Formula	System	Method	Remark	Result
Si–O bond cleavage in Si(OH)₃-OSiH₃ (a cluster model of SiO₂) by OH⁻ in aqueous solution	no further explicit waters, etchant at 1 mol/L, associative path	PBE0-D3(BJ)/SMD//B3LYP-D4	this method missed its lab check; with so few waters the separated reactants lie too high, so the etchant seems too reactive	ΔG of the reactant complex vs. separated reactants (25 °C) -56.0 kJ/mol; G(TS1) − G(separated reactants) for Si–O formation at 25 °C 2.6 kJ/mol; Gibbs free energy of the intermediate (adduct) relative to the separated reactants at 25 °C -42.5 kJ/mol; free energy of the second transition state (Si–O bond breaking) relative to the isolated reactants at 25 °C -21.9 kJ/mol; free energy of the product complex with respect to the isolated reactants at 25 °C -55.9 kJ/mol
the aqueous cleavage of the Si-O bond of Si(OH)3-OB(OH)3⁻ (a cluster model of borosilicate glass) by H3PO4	3 further explicit waters, etchant at 1 mol/L, associative path	ωB97M-V/SMD//B3LYP-D4	this method missed its lab check	ΔG of the reactant complex vs. separated reactants (25 °C) -11.2 kJ/mol; G(TS1) − G(separated reactants) for Si–O formation at 25 °C 37.8 kJ/mol; relative free energy ΔG of the adduct IM1 at 25 °C (separated reactants taken as zero) 35.2 kJ/mol; TS2 free energy referenced to the free reactants (H-transfer step, T = 25 °C) 47.8 kJ/mol; G(INT2, adduct) − G(separated reactants) at 25 °C 18.1 kJ/mol; TS3 free energy vs. free reactants (H transfer with Si-O bond rupture, 25 °C) 28.7 kJ/mol
the aqueous cleavage of the Si-F bond of Si(SiH3)3-F (a cluster model of silicon after a halogen's etch) by OH⁻	no further explicit waters, etchant at 1 mol/L, associative path	DLPNO-CCSD(T)/CBS//B3LYP-D4 plus ωB97M-V/SMD solvation	this method missed its lab check; with so few waters the separated reactants lie too high, so the etchant seems too reactive	ΔG of the reactant complex vs. separated reactants (25 °C) 20.4 kJ/mol; Gibbs free energy of the intermediate (adduct) relative to the separated reactants at 25 °C -66.4 kJ/mol; free energy of the second transition state (Si–F bond breaking) relative to the isolated reactants at 25 °C -34.3 kJ/mol; free energy of the product complex with respect to the isolated reactants at 25 °C -61.5 kJ/mol
cleavage of the Si–H bond in the silicon cluster model Si(SiH₃)₃–H by H₃PO₄ in aqueous solution	3 additional explicit water molecules, 1 M etchant, direct pathway without adduct formation	PBE0-D3(BJ)/SMD//B3LYP-D4	this method missed its lab check	ΔG of the reactant complex vs. separated reactants (25 °C) 25.3 kJ/mol; Gibbs energy of activation Δ‡G from separated reactants (silicon–oxygen bond formation, silicon–hydrogen bond cleavage and 2 hydrogen transfers, T = 25 °C) 111.5 kJ/mol; free energy of the product complex with respect to the isolated reactants at 25 °C -15.9 kJ/mol
the aqueous cleavage of the Si-O bond of SiF3-OAs(OH)2 (a cluster model of arsenic-doped oxide) by HF	3 further explicit waters, etchant at 1 mol/L, associative path	ωB97M-V/SMD//B3LYP-D4	this method missed its lab check	ΔG of the reactant complex vs. separated reactants (25 °C) 22.4 kJ/mol; Gibbs free energy of the first transition state (Si-F bond formation and H transfer) relative to the separated reactants at 25 °C 43.1 kJ/mol; relative free energy ΔG of the adduct IM1 at 25 °C (separated reactants taken as zero) -5.2 kJ/mol; Gibbs energy at 25 °C of the second transition state, where the silicon–oxygen bond forms, referenced to infinitely separated reactants 24.7 kJ/mol; G(INT2, adduct) − G(separated reactants) at 25 °C 9.8 kJ/mol; G(INT3, adduct) − G(separated reactants) at 25 °C -9.7 kJ/mol
aqueous oxidation of the Si-Si bond of SiH3-SiH3 (a cluster model of silicon) by H2SO5	one-step oxidation by 1 molar preassociated etchant with 3 added explicit waters	DLPNO-CCSD(T)/CBS//B3LYP-D4 plus ωB97M-V/SMD solvation	this method missed its lab check	ΔG of the reactant complex vs. separated reactants (25 °C) 29.9 kJ/mol; Gibbs energy of the transition state relative to the separated reactants (2 Si-O bonds form, Si-Si breaks, O-O breaks and 2 H transfers, 25 °C) 123.7 kJ/mol; free energy of the product complex with respect to the isolated reactants at 25 °C -486.7 kJ/mol
Si-O hydrolysis step in the dissolution of borosilicate glass by liquid water (cluster model Si(OH)₃-OB(OH)₂)	3 additional explicit water molecules, pure water, associative mechanism	PBE0-D3(BJ)/SMD//B3LYP-D4	this method missed its lab check	ΔG of the reactant complex vs. separated reactants (25 °C) 6.6 kJ/mol; relative free energy ΔG of the adduct IM1 at 25 °C (separated reactants taken as zero) 47.9 kJ/mol; free energy at 25 °C of the second activated complex (2 hydrogen transfers) relative to the sum of the individual reactant free energies 69.3 kJ/mol; G(INT2, adduct) − G(separated reactants) at 25 °C 72.1 kJ/mol; free energy of the product complex with respect to the isolated reactants at 25 °C 8.0 kJ/mol
aqueous cleavage of the Si-C bond of Si(OH)3-CH2SiH3 (a cluster model of SiC or SiCO) by F⁻ with NH4⁺	1 M pre-complexed etchant, +3 explicit H2O, associative route	ωB97M-V/SMD//B3LYP-D4	this method missed its lab check	ΔG of the reactant complex vs. separated reactants (25 °C) 15.4 kJ/mol; G(TS1) − G(separated reactants) for Si–F formation at 25 °C 49.9 kJ/mol; Gibbs free energy of the intermediate (adduct) relative to the separated reactants at 25 °C 34.7 kJ/mol; relative free energy of TS2 at 25 °C (Si-C cleavage and H transfer, separated reactants taken as zero) 137.0 kJ/mol; free energy of the product complex with respect to the isolated reactants at 25 °C -59.3 kJ/mol
aqueous cleavage of the In-O bond of In(OH)2(H2O)-OSn(OH)3 (a cluster model of an oxide of In, Ga, Zn or Sn, such as IGZO or ITO) by H3PO4	microsolvated by 3 extra waters, 1 mol/L etchant, metal binds the entering ligand first	ωB97M-V/C-PCM//B3LYP-D4	this method missed its lab check; includes the metal's uptake of water; the metal may hold too few waters; forms with a further bridge, which can be much lower, were left out	ΔG of the reactant complex vs. separated reactants (25 °C) -68.8 kJ/mol; ΔG of the intermediate vs. separated reactants (bond intact, new ligand other than H2O on the metal, 25 °C) -125.4 kJ/mol; free energy of the second transition state (In–O bond breaking) relative to the isolated reactants at 25 °C -95.6 kJ/mol; free energy of the product complex with respect to the isolated reactants at 25 °C -86.0 kJ/mol
the aqueous cleavage of the Ge-O bond of GeH3-OH by HCl	3 further explicit waters, etchant at 1 mol/L, its parts already together, associative path	r2SCAN-D4/SMD//B3LYP-D4	this method missed its lab check	ΔG of the reactant complex vs. separated reactants (25 °C) 10.0 kJ/mol; Gibbs free energy of the first transition state (Ge-Cl bond formation and 2 H transfers) relative to the separated reactants at 25 °C 24.8 kJ/mol; Gibbs free energy of the intermediate (adduct) relative to the separated reactants at 25 °C 4.5 kJ/mol; free energy of the product complex with respect to the isolated reactants at 25 °C 3.0 kJ/mol
the aqueous cleavage of the Zr-N bond of Zr(OH)3-NHZr(OH)3 (a cluster model of the oxidised surface of a nitride of Zr) by acid hydrolysis with H3O⁺	3 further explicit waters, etchant at 1 mol/L, hydrolysis	ωB97M-V/C-PCM//B3LYP-D4	this method missed its lab check; includes the metal's uptake of water; the metal may hold too few waters; forms with a further bridge, which can be much lower, were left out	ΔG of the reactant complex vs. separated reactants (25 °C) -209.1 kJ/mol; free energy of the product complex with respect to the isolated reactants at 25 °C -224.0 kJ/mol
Ge–O bond-breaking reaction of Ge(OH)₃-OGe(OH)₃ (GeO₂ cluster model) in water with NH₂OH as the O-nucleophile	3 additional explicit water molecules, 1 M etchant, associative mechanism	LC-ωPBE-D3(BJ)/SMD//B3LYP-D4	this method missed its lab check	ΔG of the reactant complex vs. separated reactants (25 °C) 13.4 kJ/mol; G(TS1) − G(separated reactants) for Ge–O formation at 25 °C 31.0 kJ/mol; relative free energy ΔG of the adduct IM1 at 25 °C (separated reactants taken as zero) 11.1 kJ/mol; TS2 free energy referenced to the free reactants (H-transfer step, T = 25 °C) 56.0 kJ/mol; G(INT2, adduct) − G(separated reactants) at 25 °C 48.2 kJ/mol; Gibbs free energy of TS3 (Ge-O bond cleavage) relative to the separated reactants at 25 °C 57.7 kJ/mol